First-principles data

compound & space group & system & method & remark & result \\
\hline
CoFeNi$_2$ & #164 & - & PBE & - & Drude plasma frequency for light polarized along c 4.942 eV; bulk resistivity × MFP, directional mean 6.402 10⁻¹⁶ Ω m²; ρ$_{0λ}$ within the basal plane 5.349 10⁻¹⁶ Ω m²; ρλ along the c-axis 10.56 10⁻¹⁶ Ω m² \\
CrN$_2$W & #156 & - & PBE & - & Drude plasma frequency for light polarized along c 2.447 eV; bulk resistivity × MFP, directional mean 17.77 10⁻¹⁶ Ω m²; ρ$_{0λ}$ within the basal plane 16.89 10⁻¹⁶ Ω m²; ρλ along the c-axis 19.85 10⁻¹⁶ Ω m² \\
CCrTi & #156 & cell parameters taken from TiWC & PBE & - & Drude plasma frequency for light polarized along c 2.641 eV; bulk resistivity × MFP, directional mean 11.55 10⁻¹⁶ Ω m²; ρ$_{0λ}$ within the basal plane 10.53 10⁻¹⁶ Ω m²; ρλ along the c-axis 14.32 10⁻¹⁶ Ω m² \\
iron(II) sulfide & #129 & - & PBE & not the ground state & Drude plasma frequency for light polarized along c 1.121 eV; bulk resistivity × MFP, directional mean 10.13 10⁻¹⁶ Ω m²; ρ$_{0λ}$ within the basal plane 6.947 10⁻¹⁶ Ω m²; ρλ along the c-axis 122.0 10⁻¹⁶ Ω m² \\
Fe$_2$PdPt & #99 & - & PBE & - & Drude plasma frequency for light polarized along c 4.610 eV; bulk resistivity × MFP, directional mean 9.523 10⁻¹⁶ Ω m²; ρ$_{0λ}$ within the basal plane 7.655 10⁻¹⁶ Ω m²; ρλ along the c-axis 18.60 10⁻¹⁶ Ω m² \\
AlCuTi$_2$ & #123 & - & PBE & - & Drude plasma frequency for light polarized along c 3.094 eV; bulk resistivity × MFP, directional mean 9.106 10⁻¹⁶ Ω m²; ρ$_{0λ}$ within the basal plane 7.272 10⁻¹⁶ Ω m²; ρλ along the c-axis 18.37 10⁻¹⁶ Ω m² \\
FeRh2Pd & P4mm & on the lattice of FeCo2Pd & PBE & - & Drude plasma frequency for light polarized along c 4.939 eV; bulk resistivity × MFP, directional mean 5.609 10⁻¹⁶ Ω m²; ρ$_{0λ}$ within the basal plane 4.777 10⁻¹⁶ Ω m²; ρλ along the c-axis 8.601 10⁻¹⁶ Ω m² \\
Fe2PtNi & P3m1 & - & PBE & doubtful & Drude plasma frequency for light polarized along c 4.271 eV \\
AgCuIrMo & #156 & - & PBE & doubtful & Drude plasma frequency for light polarized along c 4.470 eV \\
Al$_2$CoCuRu$_2$ & #123 & cell parameters taken from Ru$_2$IrCuAl$_2$ & PBE & doubtful & Drude plasma frequency for light polarized along c 2.988 eV \\
D022 VPd3 & I4/mmm & - & PBEsol & not the ground state & Drude plasma frequency for light polarized along c 3.683 eV; bulk resistivity × MFP, directional mean 11.15 10⁻¹⁶ Ω m²; ρ$_{0λ}$ within the basal plane 10.16 10⁻¹⁶ Ω m²; ρλ along the c-axis 13.87 10⁻¹⁶ Ω m² \\
TiCoNiGa & P4mm & - & PBE & - & Drude plasma frequency for light polarized along c 2.629 eV; bulk resistivity × MFP, directional mean 13.87 10⁻¹⁶ Ω m²; ρ$_{0λ}$ within the basal plane 12.07 10⁻¹⁶ Ω m²; ρλ along the c-axis 19.76 10⁻¹⁶ Ω m² \\
L10 CoPt & P4/mmm & at 1.5 GPa & PBEsol & - & Drude plasma frequency for light polarized along c 6.645 eV; bulk resistivity × MFP, directional mean 5.758 10⁻¹⁶ Ω m²; ρ$_{0λ}$ within the basal plane 5.389 10⁻¹⁶ Ω m²; ρλ along the c-axis 6.672 10⁻¹⁶ Ω m² \\
TiAl3-type Pt$_3$V & - & - & PBE & not the ground state & Drude plasma frequency for light polarized along c 4.485 eV; bulk resistivity × MFP, directional mean 9.614 10⁻¹⁶ Ω m²; ρ$_{0λ}$ within the basal plane 9.367 10⁻¹⁶ Ω m²; ρλ along the c-axis 10.15 10⁻¹⁶ Ω m² \\
AgCo$_2$Ir & #123 & - & PBE & - & Drude plasma frequency for light polarized along c 6.264 eV; bulk resistivity × MFP, directional mean 6.538 10⁻¹⁶ Ω m²; ρ$_{0λ}$ within the basal plane 6.592 10⁻¹⁶ Ω m²; ρλ along the c-axis 6.433 10⁻¹⁶ Ω m² \\
Co$_3$Ir & #187 & - & PBE & - & Drude plasma frequency for light polarized along c 4.599 eV; bulk resistivity × MFP, directional mean 6.923 10⁻¹⁶ Ω m²; ρ$_{0λ}$ within the basal plane 6.468 10⁻¹⁶ Ω m²; ρλ along the c-axis 8.057 10⁻¹⁶ Ω m² \\